Computed values

* Re2SSeTe2 [P3m1]: rev-vdW-DF2 a-axis lattice constant 3.398 Å, c lattice constant 13.10 Å, theoretical density 9.363 g/cm³, ⟨dNN⟩ 2.581 Å